DFT results

| compound | symmetry | system | functional | remark | result | measured |
|---|---|---|---|---|---|---|
| tungsten silicide (W2Si3) | I4/mmm | - | LAK | - | DOS within ~0.2 eV of E_F 0.513 states/eV per atom | - |
| YGa2 intermetallic | P6/mmm | external pressure of 4 GPa | r²SCAN+SOC | - | DOS within ~0.2 eV of E_F 0.351 states/eV per atom; average Fermi velocity 6.957 10⁵ m/s | - |
| C2SiW | P63mc | - | DFT-r2SCAN | - | DOS within ~0.2 eV of E_F 0.325 states/eV per atom | - |
| cubic lanthanum dihydride | - | external pressure of 10 GPa | DFT-PBE | - | DOS within ~0.2 eV of E_F 0.286 states/eV per atom; average Fermi velocity 5.523 10⁵ m/s | - |
| rutile osmium(IV) oxide | - | - | TPSS | - | DOS within ~0.2 eV of E_F 0.456 states/eV per atom | - |
| Pt (platinum) | Fm-3m | - | DFT-PBEsol | - | DOS within ~0.2 eV of E_F 1.784 states/eV per atom; average Fermi velocity 4.312 10⁵ m/s; direction-averaged Drude plasma frequency 8.882 eV; product of resistivity and electron mean free path, averaged over directions 3.446 10⁻¹⁶ Ω m² | plasma energy 6.6 eV (300 K, infrared Drude fit) |
| Pt3Ir intermetallic | P-6m2 | cell parameters taken from Ru3Ir | DFT-PBE | - | DOS within ~0.2 eV of E_F 1.506 states/eV per atom; average Fermi velocity 3.371 10⁵ m/s | - |
| B2 CuZn | - | biaxial ε_∥ = +1%, (111) plane | DFT-PBE | - | DOS within ~0.2 eV of E_F 0.245 states/eV per atom; average Fermi velocity 12.92 10⁵ m/s | - |
| β-elemental tin | I41/amd | external pressure of 2 GPa | DFT-r2SCAN | - | DOS within ~0.2 eV of E_F 0.429 states/eV per atom; average Fermi velocity 13.58 10⁵ m/s; direction-averaged Drude plasma frequency 9.251 eV; bare in-plane plasma frequency ω_p,ab 9.483 eV; free-carrier plasma energy in the c direction 8.769 eV; product of resistivity and electron mean free path, averaged over directions 8.474 10⁻¹⁶ Ω m² | - |
| YPt5 intermetallic | P6/mmm | cell parameters taken from YCu5 | DFT-PBE | - | DOS within ~0.2 eV of E_F 0.607 states/eV per atom | - |
| rock salt lanthanum monoarsenide | - | - | DFT (LDA) | doubtful | DOS within ~0.2 eV of E_F 0.130 states/eV per atom | - |
| B2 ScAg | Pm-3m | at 10 GPa | DFT-PBEsol | - | DOS within ~0.2 eV of E_F 0.812 states/eV per atom; average Fermi velocity 4.580 10⁵ m/s; direction-averaged Drude plasma frequency 5.335 eV; product of resistivity and electron mean free path, averaged over directions 9.157 10⁻¹⁶ Ω m² | - |
| bcc elemental barium | - | uniaxially strained by +2.4% along [111] | DFT-PBEsol | - | DOS within ~0.2 eV of E_F 1.236 states/eV per atom; average Fermi velocity 3.863 10⁵ m/s; direction-averaged Drude plasma frequency 2.940 eV; bare in-plane plasma frequency ω_p,ab 2.908 eV; free-carrier plasma energy in the c direction 3.004 eV; product of resistivity and electron mean free path, averaged over directions 23.74 10⁻¹⁶ Ω m² | - |
| W2AgPt intermetallic | Pmm2 | - | DFT-PBEsol | - | DOS within ~0.2 eV of E_F 0.526 states/eV per atom; average Fermi velocity 4.042 10⁵ m/s; G_Hill 101.9 GPa; VRH Young's modulus 271.7 GPa; direction-averaged Drude plasma frequency 4.496 eV; product of resistivity and electron mean free path, averaged over directions 13.16 10⁻¹⁶ Ω m² | - |
| face-centered cubic palladium | - | - | DFT-PBEsol | - | DOS within ~0.2 eV of E_F 2.138 states/eV per atom; average Fermi velocity 2.968 10⁵ m/s; direction-averaged Drude plasma frequency 7.462 eV; product of resistivity and electron mean free path, averaged over directions 4.081 10⁻¹⁶ Ω m² | plasma energy 6.5 eV (crystalline, Drude fit) |
| zirconium tantalum niobium nitride (ZrTaNb2N4) | P-6m2 | - | DFT-r2SCAN | - | DOS within ~0.2 eV of E_F 0.221 states/eV per atom; G_Hill 195.8 GPa; VRH Young's modulus 487.2 GPa; C11 593.8 GPa; C12 202.7 GPa; C13 154.7 GPa | - |